formula & space group & functional & net magnetic moment μ [μB/atom] \\
\hline
GaGeSe & P-3m1 & r2SCAN+D4 & 0.00 \\
NaZnInWN4 & Pc, #7 & hybrid DFT (HSE06) & 0.00 \\
antiperovskite Sc3InB & Pm-3m & DFT (PBEsol) & 0.00 \\
CuZn3InS5 & P1 & DFT (r2SCAN) & 0.00 \\